{"formula": "2H-WSe₂", "case": "Cl-on-Se substitution (ClSe), 1/16 substitution", "xc": "LDA", "remark": "doubtful: it includes the strain energy of another functional's geometry", "substitutional energy [eV]": 0.7}